Computed values

Q: What does r2SCANh give for Ga₂₀Sn₅O₃₉Te in Cm?
A: The magnetic moment is 0.00 Bohr magnetons per atom.

Task: estimate the r²SCAN result for KWO3F in P21/m.
Answer: magnetic moment 0.00 Bohr magnetons per atom

Q: What does r2SCAN+rVV10 give for Ag2CdGeSe4 in P-42m?
A: The magnetic moment is 0.00 Bohr magnetons per atom.

Task: estimate the r2SCANh result for Sc₁₅Hf₆Hg₄Cd₂B₃₆ in C2/m.
Answer: magnetic moment 0.00 Bohr magnetons per atom

Task: estimate the r2SCAN+rVV10 result for CsCuZnAl₄Ge₄S₁₂ in I4̄.
Answer: magnetic moment 0.00 Bohr magnetons per atom

Task: estimate the r²SCAN result for Ba₈Hf₆O₁₉ in P4/nmm.
Answer: magnetic moment 0.00 Bohr magnetons per atom

Q: What does r2SCAN+rVV10 give for RbSbO2 in C2/c?
A: The magnetic moment is 0.00 Bohr magnetons per atom.

Q: What does r2SCAN+rVV10 give for LiScNiGe in F4̄3m?
A: The magnetic moment is 0.00 Bohr magnetons per atom.

Q: What does r²SCAN give for Ta₃B₂C₂ in R3̄m?
A: The magnetic moment is 0.00 Bohr magnetons per atom.

Task: estimate the r²SCAN result for YRh₃O₆ in P2₁2₁2₁.
Answer: magnetic moment 0.00 Bohr magnetons per atom

Q: What does r2SCAN+rVV10 give for Ga₃Si₄S₃ in P3m1?
A: The magnetic moment is 0.00 Bohr magnetons per atom.

Q: What does r2SCAN+rVV10 give for SnTe2 in Pnnm?
A: The magnetic moment is 0.00 Bohr magnetons per atom.